## 4H-silicon carbide, ruthenium substituting for silicon, 4H polytype, charge -1, spin 1/2, on the hexagonal site of Si, about Cs symmetry, nucleus: Si with 4 C at 1.87 to 1.90 Å, 3.09 Å from the atom with the most spin, mean of 2 alike
PBEsol on HSE06 geometries results
remark: the isotropic part lacks core polarization
isotropic ²⁹Si hyperfine coupling a: -9.26 MHz
axial ²⁹Si hyperfine coupling b (A∥ = a + 2b): -0.71 MHz

## bare (100) face of TiN, Cl atom (bonded to Si) of intact adsorbed SiH3Cl, surface concentration Γ = 0.86 nm⁻²
r2SCAN+rVV10 results
remark: at best metastable, as a reacted form is lower
bond length Cl-Si: 2.17 Å
height above the adsorbate-free surface's top heavy atom: 4.0 Å

## a single Mg adatom on Ru(10-10)
transition-state theory on PBEsol results
remark: the same calculation in r2SCAN+rVV10 missed its lab check on barriers
rate per path of hopping in the easiest direction (25 °C): 4.5e+10 s⁻¹
rate per path of hopping in the easiest direction (100 °C): 1.1e+11 s⁻¹

## In-Ga-Zn oxide (amorphous, 3:2:1 metal atomic ratio), O atom (bonded to 2 In and 1 Ga; to 2 In and 2 Ga without the defect; 3.10 Å from the defect) at an O vacancy holding one H (charge -1; as H on metal; the missing O was bonded to 2 In, 1 Ga and 1 Zn; nearest metals Ga at 1.6 Å, In at 2.1 Å, In at 2.2 Å, Zn at 2.9 Å and Zn at 3.0 Å)
LAK on r2SCAN geometries results
remark: such values missed their lab check; a learned potential made the glass; it may ionize in a larger cell; metals trap two of the electrons, and in HSE06 such forms are almost never as stable as charge +1
quadrupole coupling C_Q of ¹⁷O: 5.15 MHz

## rutile stannic oxide, oxygen monovacancy next to antimony substituting for tin, lowest-energy configuration for each charge state
DD-r2SCAN results
remark: not checked against measurements
lowest principal value of the elastic dipole (positive if it expands the crystal) (charge +1, Fermi level at the valence band top): -5.1 eV
middle principal value of the elastic dipole (positive if it expands the crystal) (charge +1, Fermi level at the valence band top): -1.1 eV
highest principal value of the elastic dipole (positive if it expands the crystal) (charge +1, Fermi level at the valence band top): 5.3 eV

## As dangling bond (backed by one Al, one Ga and one In) with added S near the interface of Al2O3 on As-terminated In0.5Ga0.5As(001), within In0.5Ga0.5As at 0.8 Å from interface 2, formed by Al2O3 and the lower In0.5Ga0.5As(001) surface terminated by arsenic
HSE06 results
remark: one site in one model; the defect moves or rebonds away from this site; the site was built around H, so may be tight; a lower structure may be missing; the passivant also bonds to other atoms; a nearby site is lower; a lower state of another sort isn't counted; not checked against measurements
binding energy (positive if bound) relative to a free S atom (Fermi level at mid-gap of In0.5Ga0.5As): 3.23 eV

## rhodium interstitial in amorphous SiBCN with 8% hydrogen, q = +1, ensemble mean over amorphous models, lowest-energy site in each
r²SCAN results
remark: the glass is a bond-switching model; the guest binds to a flaw of the glass in some cells; charge or spin leaves the guest in some cells; an electronic state is unsure
Bader charge of Rh: -0.25 e
net spin moment: 0.0 μB

## vacant N site near the boundary between Si3N4 and GaN(1-100), 0.5 Å deep in GaN from interface 2, site coordinated by 3 Ga and 1 Si
HSE06 results
remark: one site in one model; this method missed its lab check
isotropic Ga-69 hyperfine coupling of the atom with the most spin (charge state 0): 814.1 MHz

## In-Ga-Zn oxide (amorphous, 3:1:2 metal atomic ratio), O atom (bonded to 2 In and 1 Zn; to 3 In and 1 Zn without the defect; 2.45 Å from the defect) at an O vacancy (charge +2; the missing O was bonded to 3 In; nearest metals In at 2.5 Å, In at 2.6 Å, In at 3.0 Å, Zn at 3.2 Å and Zn at 3.4 Å)
LAK on r2SCAN geometries results
remark: such values missed their lab check; a learned potential made the glass
quadrupole coupling C_Q of ¹⁷O: 5.13 MHz

## glassy MgSiO3, one Ar atom, at one cell's bottleneck, in a ring of 2 Mg, 4 Si and 6 O atoms, centred 1.75 Å from the nearest atom of the undisturbed glass, closest contact Ar to O 2.41 Å
r2SCAN on r2SCAN+rVV10 geometries results
remark: not checked against measurements; a learned potential made the glass
barrier to permeation (highest point of the easiest path through the glass, relative to the free gas): 3.67 eV
barrier to diffusion (highest point of the easiest path through the glass, relative to the lowest site): 2.70 eV

## ordered Hf0.5Zr0.5O2 (Pc, monoclinic), nitrogen interstitial, overall spin moment 1 μB when the defect charge is +2, 0 μB when it is +1, metastable arrangement when it is +1
DD-r2SCAN results
remark: the host also self-traps holes; such barriers missed their lab check, and real ones can be far lower
Marcus capture barrier (hole capture at charge +1): 0.01 eV

## single Nb adatom on bare CoSi2(111), ending in a Si-Co-Si trilayer
RPBE results
remark: the same calculation in r2SCAN+rVV10 missed its lab check on metal adatoms
adsorption energy from the free atom (negative if bound): -6.835 eV

## h-BN (P63/mmc), Si on B's site next to a vacancy of N, at the measured lattice, charge -1, spin 1/2, about C2 symmetry, nucleus: B with 3 N at 1.40 to 1.44 Å, 4.13 Å from the atom with the most spin, mean of 2 alike
HSE06 results
quadrupole coupling eQVzz/h of ¹¹B: 3.78 MHz
field-gradient asymmetry η: 0.12
net spin on the atom (in its Voronoi cell): 0.006 electrons
net s spin on the atom (in its PAW sphere): 0.001 electrons
net p spin on the atom (in its PAW sphere): 0.004 electrons

## SiBrI3* scission to SiI3* + Br* on Si-terminated ZrSi2 (021) (axis convention c < a < b)
rev-vdW-DF2 results
remark: this method missed its lab check; the surface itself rearranges; only an estimate, as no saddle converged
energy of the transition state relative to the gas-phase reactant: -0.93 eV

## amorphous Ga-Zn-O with Ga:Zn = 1:1, Ga atom (neighbours O at 1.95, 1.96, 1.98 and 2.12 Å; H at 1.55 Å; nearest metal Ga at 2.82 Å; 1.55 Å from the defect) at interstitial H (charge -1; as H on metal; nearest metals Ga at 1.5 Å, Zn at 2.1 Å, Ga at 2.7 Å, Zn at 2.9 Å and Ga at 3.1 Å)
LAK on r2SCAN geometries results
remark: such values missed their lab check; a learned potential made the glass; usually not the lowest form at this charge; includes a lasting rearrangement of the glass
quadrupole coupling C_Q of ⁷¹Ga: -36.0 MHz
field-gradient asymmetry η: 0.18

## Q³ α-cristobalite SiO2(101) surface (4.9 SiOH nm⁻²), band of the symmetric N-C stretch of CH3 bonded to N (mixed with the rock of CH3 bonded to N; Si-N stretch of N bonded to two C and Si; the higher in wavenumber of 2 such; one mode per cell) at the reacting site after the step O-SiMe3* + SiH(NMe2)3 → O-SiH(NMe2)2* + SiMe3(NMe2) (earlier: SiMe3(NMe2) binds at O-H and loses NMe2 as HNMe2), supercell cross-section 1.6 nm²
r2SCAN+rVV10 results
remark: the product may have lower forms
mean length of the stretching bonds: 1.452 Å
Cartesian force constant between the bond's two atoms (along the bond): 21.0 eV/Å²
share of the named motion in the band: 39 %